Computed values

MS1 run on (1 1 1) cubic Ir3Rh surface (Pm-3m), film 4.4 angstroms in thickness (remark: doubtful: it includes the strain energy of another functional's geometry) finished: surface energy = 2.61 J m-2
PET-OMAD-S (machine-learned potential) run on (1 1 0) tetragonal Pd2Ag2Al surface (I4/mmm), film 8.2 angstroms in thickness finished: surface energy = 1.37 J m-2